Computed values

Crystal	Symmetry	System	Method	Remark	Result
hydrolytic cleavage of the gallium–nitrogen bond of the GaN model compound Ga(OH)2(H2O)-NH2 by H3O⁺ in aqueous acid	-	3 extra explicit H2O, [etchant] = 1 M, hydrolysis pathway	LC-ωPBE-D3(BJ)/SMD//B3LYP-D4	this method missed its lab check; includes the metal's uptake of water; the metal may hold too few waters	Gibbs free energy of the reactant complex relative to the separated reactants at 25 °C 2.3 kJ/mol; Gibbs energy of the transition state relative to the separated reactants (Ga-N breaks and H transfer, 25 °C) 48.1 kJ/mol; Gibbs free energy change from the separated reactants to the product complex at 25 °C -2.0 kJ/mol
gas-phase dissociative electron attachment e⁻ + Ca(allyl)2 → Ca(allyl)⁻ + allyl	-	-	r2SCAN-D4//ωB97X-D3(BJ)	not checked against measurements	thermochemical threshold Eth(0 K) 1.76 eV
diamond cubic Si	Fd-3m	interstitial N next to interstitial N, charge 0, C2h symmetry, atom: one of the defect's two N, with 3 Si as neighbours	r2SCAN meta-GGA	-	on-site IFC along the stiffest principal axis (rest of the lattice fixed) 47.4 eV/Å²; on-site force constant along the intermediate principal axis (all other atoms fixed) 22.1 eV/Å²; on-site IFC (softest axis, other atoms fixed) 4.42 eV/Å²
gaseous GeMeBr2	-	name: dibromo(methyl)germanium	ωB97X-D3(BJ)	-	zero-point vibrational energy 1.049 eV; lowest harmonic frequency 92 cm^-1; highest normal-mode frequency (harmonic) 3190 cm^-1
complex formation equilibrium [Fe(H2O)6]³⁺ + C4H4O6²⁻ ⇄ [Fe(C4H4O6)(H2O)4]⁺ + 2 H2O in aqueous medium	-	ligand, in any protonation state: L-tartrate	ωB97M-V/C-PCM//B3LYP-D4 with no outer waters	the same calculation in ωB97M-V/SMD missed its lab check	log10 K_assoc at T = 25 °C 37.2
amorphous oxide of Ga and Zn in the atomic ratio 5:1	-	O atom (bonded to 2 Ga and 1 Zn; 3.38 Å from the defect) at an O vacancy (charge 0; the missing O was bonded to 3 Ga; nearest metals Ga at 1.5 Å, Ga at 1.9 Å, Ga at 2.5 Å, Ga at 3.1 Å and Ga at 3.5 Å)	r2SCAN meta-GGA	not checked against measurements; a learned potential made the glass; with the core hole its sign may differ	initial-state O 1s core-level shift (CLS) from the mean O binding energy in the defect-free film 0.21 eV; initial-state O 1s core-level shift (CLS) from the same atom's binding energy in the pristine structure -0.09 eV
InGaZnO4 with an amorphous structure	-	O atom (of a hydroxyl; neighbours Ga at 2.09 Å (which has 5 O), In at 2.11 Å (5 O), Zn at 2.23 Å (5 O); H at 0.991 Å; 0.99 Å from the defect) at interstitial H (charge +1; as a hydroxyl; nearest metals In at 2.5 Å, Ga at 2.6 Å, Ga at 2.7 Å, Zn at 2.7 Å and In at 3.0 Å)	HSE06 ΔSCF on r2SCAN geometries	a learned potential made the glass; without the cell's charged background, about 0.2 eV higher per unit of positive charge	ΔBE(O 1s) relative to the O mean in the defect-free film 1.60 eV
SiC	F-43m, cubic	primary knock-on carbon atom, 4-fold coordinated by Si, 184 atoms in the cell, 0 K, knock-on direction ≈3° from [110] and 33° from an outward bond vector, C atom 3.1 Å ahead and 0.2 Å off that line	r2SCAN molecular dynamics	not checked against measurements; from the kinematics of one head-on collision with a free atom	minimum hydrogen ion kinetic energy to reach the recoil threshold for any stable defect 82.9 eV; minimum helium ion kinetic energy to reach the recoil threshold for any stable defect 31.6 eV; minimum boron ion kinetic energy to reach the recoil threshold for any stable defect 23.8 eV; minimum fluorine ion kinetic energy to reach the recoil threshold for any stable defect 25.0 eV; minimum argon ion kinetic energy to reach the recoil threshold for any stable defect 33.3 eV; minimum arsenic ion kinetic energy to reach the recoil threshold for any stable defect 49.8 eV
ordered Hf0.5Zr0.5O2	Pc, monoclinic	Vac_O center, on the O sublattice with 2 Hf and 2 Zr neighbours, average bond length 2.19 Å, total magnetization 1 μB for q = -1 and 0 μB for q = -2	HISS	such barriers missed their lab check, and real ones can be far lower	electron capture barrier Eb (classical, CCD, initial charge state q = -1) 0.03 eV; nonradiative electron capture barrier in the Marcus approximation, charge state -1 before capture 0.03 eV
alpha-quartz GeO2	-	C_i center	HSE06 hybrid DFT	a further charge may be stable; a lower state may be missing; this method missed its lab check	upper limit of the stable charge-state range 4 e; lowest stable charge state q 0.00 e
HNEt2 adsorbed on bare anatase TiO2(101)	-	coverage 0.86 per nm², intact	rev-vdW-DF2//r2SCAN+rVV10	-	ΔE_ads (negative means binding) -1.31 eV
C on O's site in a stack of amorphous SiO2 between Ru(0001) electrodes with 1.1 more O per nm²	-	9.2 Å from the electrode's outer plane at interface 1, in the amorphous SiO2, at a site bonded to 2 Si, 10.5×10¹³ per cm²	LAK	one site in one model	defect charge state in electronic equilibrium with the electrode 0.00 e; Bader electron transfer from the defect to the electrode -0.03; Bader charge of the C atom -1.62 e
zinc-blende GaAs	F-43m	Ta on Ga's site	r2SCAN meta-GGA	-	nearest-neighbour distance dNN of Ta (neighbour: As), charge +2 2.48 Å; off-center displacement of Ta (charge state +2) 0.09 Å; nearest-neighbour distance dNN of Ta (neighbour: As), charge +1 2.51 Å; off-center displacement of Ta (charge state +1) 0.08 Å; nearest-neighbour distance dNN of Ta (neighbour: As), charge 0 2.52 Å; off-center displacement of Ta (charge state 0) 0.04 Å
amorphous oxide of In and Ga in the atomic ratio 1:5	-	O atom (bonded to 3 Ga; 1.90 Å from the defect) at interstitial H (charge +1; as a hydroxyl; nearest metals Ga at 2.4 Å, Ga at 2.5 Å, In at 2.7 Å, Ga at 2.8 Å and Ga at 3.0 Å)	LAK on r2SCAN geometries	such values missed their lab check; a learned potential made the glass	¹⁷O QCC (C_Q) 4.22 MHz
bare (110)-oriented molybdenum surface	-	C atom (bonded to 3 C and Ru; C-C 1.41 to 1.50 Å, C-Ru 2.20 Å; one of 2 alike) of intact adsorbed (2,4-dimethylpentadienyl)(ethylcyclopentadienyl)ruthenium, adsorption density 0.89 nm⁻²	PBEsol ΔSCF on r2SCAN+rVV10 geometries	its lab check passed, but had no case like this; partly dissociated, with a bond stretched by over 18%	binding energy Eb of the carbon 1s level with respect to the Fermi energy after calibration to one experimental line 284.99 eV
zincblende ZnSe	F-43m, cubic	Al_Zn center	r2SCAN meta-GGA	-	Bader charge of the Al atom in charge state +1 2.25 e
gaseous Ti(OtBu)2	-	name: bis(tert-butoxo)titanium	B2GP-PLYP-D3(BJ)//ωB97X-D3(BJ)	not checked against measurements; spin-contaminated	vertical electron affinity (VEA) 0.37 eV; adiabatic electron affinity 0.47 eV; anion VDE 0.49 eV
near-interface Ga dangling bond backed by three N, SiO2 on the polar faces of GaN	-	0.7 Å into the GaN from interface 1, the Ga face, (0001), of GaN against SiO2, total charge 0, reaction: Ga• + H2 → Ga-H + H	HSE06 + transition-state theory with a kT/h prefactor	one path at one site in one model; the released atom ends up bonded, not free; an end point may not be fully relaxed; not checked against measurements	common logarithm of the forward rate coefficient in s⁻¹, with zero-point correction, at 125 °C 2.4; common logarithm of the forward rate coefficient in s⁻¹, with zero-point correction, at 400 °C 6.9
polar orthorhombic (Pca21) ZrO2 with uncompensated vacancies on 1.56% of the O sites	-	(111) film at 0% biaxial strain, Zr32O63 cell	DFT-LDA	not checked against measurements	direction-averaged clamped-strain static permittivity 24.5; static dielectric constant normal to the film at fixed strain 24.7; ε∞ (mean) 5.78; εa at fixed strain (static, long axis) 21.5; clamped static relative permittivity along b 26.7; polar-axis (c) static dielectric constant, strain-clamped 25.5
H2S adsorbed on the clean Ru(0001) surface	-	non-dissociative adsorption, θ = 0.99 nm⁻²	RPA@PBEsol//r2SCAN+rVV10	this method missed its lab check; at best metastable, as a reacted form is lower in r2SCAN+rVV10	ΔE_ads (negative means binding) -0.92 eV
amorphous SiO2 with 4.1 Si-CH3 per nm²	-	F atom (bonded to Si of the surface) of reacted XeF2 (split into Xe (with no bond to the surface), CH3F (with CH3 from the slab, with no bond to the surface) and F (on Si)), coverage 0.69 per nm²	r2SCAN ΔSCF on r2SCAN+rVV10 geometries	its lab check passed, but had no case like this; one small patch, and a learned potential made the glass; other products may be lower	F 1s XPS peak position on a binding-energy scale zeroed at the adsorbate-free surface's vacuum level and calibrated with one measured line 691.61 eV
an extra F atom in amorphous Ti35Al15N50	-	in one cell, at the most stable site, with nearby atoms Al 1.82, Al 1.97, Ti 2.27 Å away, without zero-point energy	r2SCAN meta-GGA	not checked against measurements; a learned potential made the glass	solution energy per atom at the most stable site relative to F2 gas -5.35 eV
cubic diamond (C)	-	O_i center, in the lowest-energy configuration along its migration path	r2SCAN meta-GGA	this method missed its lab check	V_rel (q = 0) 10.0 Å3
Ti5Si3	P63/mcm, hexagonal	Co_i center	r2SCAN meta-GGA	-	Co site moment, m(Co) 0.0 μB; Ω_rel 9.7 Å3; minimum Co-Ti distance 2.14 Å
Ni_1 on Ti(0001)	-	-	transition-state theory on PBEsol	the same calculation in r2SCAN+rVV10 missed its lab check on barriers; the program warned about an electronic state	hopping rate per path in the easiest direction at 25 °C 2e+09 s⁻¹; hopping rate per path in the easiest direction at 100 °C 8.7e+09 s⁻¹; hopping rate per path in the easiest direction at 250 °C 4.7e+10 s⁻¹; hopping rate per path in the easiest direction at 400 °C 1.2e+11 s⁻¹
monoclinic ZrO2	P21/c	C on O's site next to interstitial H, charge +1, on the O site with 3 Zr at 2.05 to 2.16 Å	r2SCAN meta-GGA	-	atoms-in-molecules (AIM) charge of one oxygen atom 3.6 Å from the defect's center -1.31 e; atoms-in-molecules (AIM) charge of one zirconium atom 3.6 Å from the defect's center 2.66 e; atoms-in-molecules (AIM) charge of one oxygen atom 4.2 Å from the defect's center -1.35 e; atoms-in-molecules (AIM) charge of one oxygen atom 4.6 Å from the defect's center -1.34 e; atoms-in-molecules (AIM) charge of one oxygen atom 4.8 Å from the defect's center -1.35 e
Ge	Fd-3m, cubic	(111) coherent twin boundary	r2SCAN meta-GGA	not checked against measurements	planar fault energy 35.4 mJ/m²; unrelaxed fault energy 37.4 mJ/m²
single Co adatom on Ta(110) covered by one pseudomorphic Nb layer	-	-	RPBE	not checked against measurements; functionals disagree on its spin; the added element's arrangement is assumed	Ea for hopping along the fast-diffusion direction 0.421 eV
Xe + Lu system (two neutral atoms in free space)	-	lowest-lying state found, central collision (b = 0), energy in the centre-of-mass frame	scalar-relativistic r2SCAN	not checked against measurements	turning-point distance for a collision energy of 1000 eV 0.742 Å; turning-point distance for a collision energy of 3000 eV 0.548 Å
aqueous cleavage of the Sn-O bond of Sn(OH)3-OSn(OH)2CH3 (a cluster model of a tin-oxo resist) by HF2⁻	-	3 further explicit waters, etchant at 1 mol/L, a second alternative to the lowest path found, a path on which the metal first binds the new group	PBE0-D3(BJ)/SMD//B3LYP-D4	this method missed its lab check; the metal has fewer neighbors than in many solids, so may react far more easily than its film; the metal may hold too few waters; ωB97M-V's barriers on metals are below measured ones; forms with a further bridge, which can be much lower, were left out	ΔG‡(25 °C, largest rise from reactants or any earlier minimum) 52.8 kJ/mol
Mo substituting for Si at the tetragonal MoSi2(110)/N-terminated TiN(111) coincidence interface	-	antisite on the Si sublattice at 1.2 Å from the interfacial plane, 0.71 nm² per antisite, 4:9 supercell matching, rotation 0.1°, in-plane strain in TiN of 0.9% and 0.6%	r2SCAN meta-GGA	not checked against measurements; an idealized interface, with no sites tried inside the TiN	segregation energy from substitutional solution in the MoSi2 bulk (negative when the solute is bound) -2.75 eV
the gas-phase dissociation AgCl(NH3) → AgCl + NH3	-	-	PBE0-D3(BJ)//ωB97X-D3(BJ)	not checked against measurements	bond dissociation energy D_0 1.26 eV